Calculated properties

formula, symmetry, theory, resistivity at 300 K [μΩ cm]
Fe12CoGe3, Pm-3m, DFT-PBEsol, 27.0
hexagonal Ho3Rh9Sn3Si2, #189, DFT (r2SCAN), 36.0
orthorhombic WPt, #51, PBEsol + SOC, 21.0
B2 ScAg, #221, DFT (r2SCAN), 20.0